Calculated properties

NiSeS5F2 in P1; BEEF-vdW (remark: doubtful: it includes the strain energy of another functional's geometry); energy of mixing ΔE_mix (reference states: NiS6F2 and NiSe6F2, both in space group P-1) 0.696 meV atom⁻¹